Computed values

* m-HfO2, O vacancy defect adjacent to a Si-on-Hf substitution, O site, CN = 3 (Hf), d_avg = 2.08 Å, M = 0 μB (q = +2), 1 μB (q = +1): HSE06 (remark: one charge is never the lowest (negative U); the host also self-traps holes; such energies were too low in their lab check) vertical emission energy for radiative capture of a hole by the defect in charge state +1 2.84 eV, vertical absorption energy for exciting a valence band electron to the defect at charge +2 5.56 eV